Calculated properties

LAK on r2SCAN geometries predicts that an O atom (neighbours Zn at 1.85 Å (which has 3 O), Ga at 1.90 Å (5 O), Ga at 1.95 Å (4 O); 3.53 Å from the defect) at an O vacancy (charge 0; the missing O was bonded to 1 In, 1 Ga and 1 Zn; nearest metals Ga at 1.5 Å, In at 1.9 Å, Zn at 3.0 Å, Zn at 3.4 Å and Zn at 3.7 Å) in low-density amorphous InGaZnO4 (5.24 g/cm³) (remark: such values missed their lab check; a learned potential made the glass) has a quadrupole coupling C_Q of ¹⁷O of 5.47 MHz and a field-gradient asymmetry η of 0.12.